Simulation summary

According to hybrid DFT (HSE06), Rb3Cu2Cl7 [Ccce] has a calculated minimum direct band gap of 2.44 eV.

According to hybrid DFT (HSE06), Cu2BiLaO2Se2 [P4mm, no. 99] has a calculated minimum direct band gap of 1.05 eV, a calculated E_gap with SO coupling of 0.69 eV and a calculated Eg^dir (with SOC) of 0.74 eV.

According to hybrid DFT (HSE06), MgNa2O2 [P21/c, no. 14] has a calculated minimum direct band gap of 3.91 eV and a calculated E_gap with SO coupling of 3.91 eV.

According to hybrid DFT (HSE06), BiBa4AsBr2 [P2/m, no. 10] has a calculated minimum direct band gap of 1.26 eV, a calculated E_gap with SO coupling of 0.93 eV and a calculated Eg^dir (with SOC) of 0.93 eV.

At the DFT (r2SCAN) level, CuYF6 [R-3, no. 148] shows a calculated minimum direct band gap of 2.31 eV.

At the hybrid DFT (HSE06) level, BiN3S4Cl4 [P-1] shows a calculated minimum direct band gap of 3.04 eV, a calculated E_gap with SO coupling of 2.92 eV and a calculated Eg^dir (with SOC) of 3.00 eV.

According to hybrid DFT (HSE06), B6H10 [Cmc21, no. 36] has a calculated minimum direct band gap of 4.77 eV and a calculated E_gap with SO coupling of 4.77 eV.

At the hybrid DFT (HSE06) level, PtMgSr3O6 [R-3c, no. 167] shows a calculated minimum direct band gap of 4.51 eV, a calculated E_gap with SO coupling of 4.43 eV and a calculated Eg^dir (with SOC) of 4.44 eV.